Computed values

Cu2CdZn2O5 (R3m) by r2SCAN+rVV10 => average DOS within approximately ±0.2 eV of the Fermi level 0.593 states/eV per atom